First-principles data

[DFT (PBEsol)] ZrW₂MoN₄ (No. 10): shortest distance from Zr to its first shell of neighbours = 2.253 Å, longest distance from Zr to its first shell of neighbours = 2.255 Å
[DFT (PBEsol)] Y₂ZrO₅ (No. 15): shortest distance from Zr to its first shell of neighbours = 2.085 Å, longest distance from Zr to its first shell of neighbours = 2.153 Å
[DFT (PBE)] ZrHf₃Si₄ (No. 6): shortest distance from Zr to its first shell of neighbours = 2.724 Å, longest distance from Zr to its first shell of neighbours = 2.911 Å
[PBE+D3(BJ)] Zr₂WMoS₈ (No. 6): shortest distance from Zr to its first shell of neighbours = 2.514 Å, longest distance from Zr to its first shell of neighbours = 2.600 Å
[DFT (PBEsol)] CuZr (No. 8): shortest distance from Zr to its first shell of neighbours = 2.678 Å, longest distance from Zr to its first shell of neighbours = 3.323 Å
[r2SCAN meta-GGA] Co₆HfZr₂Si₆ (No. 12): shortest distance from Zr to its first shell of neighbours = 2.870 Å, longest distance from Zr to its first shell of neighbours = 3.037 Å
[DFT (PBEsol)] ZrPt₂NiSi₄ (No. 6): shortest distance from Zr to its first shell of neighbours = 2.578 Å, longest distance from Zr to its first shell of neighbours = 2.982 Å
[DFT (PBE)] ZrSi₂N₄ (No. 6): shortest distance from Zr to its first shell of neighbours = 1.956 Å, longest distance from Zr to its first shell of neighbours = 2.120 Å
[DFT (PBE)] m-ZrO₂: shortest distance from Zr to its first shell of neighbours = 2.059 Å, longest distance from Zr to its first shell of neighbours = 2.298 Å
[r2SCAN meta-GGA] HfZrO₄ (No. 7): shortest distance from Zr to its first shell of neighbours = 2.035 Å, longest distance from Zr to its first shell of neighbours = 2.259 Å
[PBE+D3(BJ)] ZrPtSe₄ (No. 10): shortest distance from Zr to its first shell of neighbours = 2.666 Å, longest distance from Zr to its first shell of neighbours = 2.687 Å
[DFT (PBE)] HfZrCoP (No. 11): shortest distance from Zr to its first shell of neighbours = 2.643 Å, longest distance from Zr to its first shell of neighbours = 2.859 Å
[DFT (PBE)] Pb2ZrTiO6 (P4mm) (remark: doubtful): shortest distance from Zr to its first shell of neighbours = 1.956 Å
[DFT (PBE)] Co4HfZrSi4 (C2/m): shortest distance from Zr to its first shell of neighbours = 2.889 Å, longest distance from Zr to its first shell of neighbours = 3.054 Å
[r2SCAN meta-GGA] Zr₂Ti₃N₅ (No. 12): shortest distance from Zr to its first shell of neighbours = 2.192 Å, longest distance from Zr to its first shell of neighbours = 2.297 Å
[DFT (PBEsol)] Hf2ZrTiO8 (Pm): shortest distance from Zr to its first shell of neighbours = 2.031 Å, longest distance from Zr to its first shell of neighbours = 2.291 Å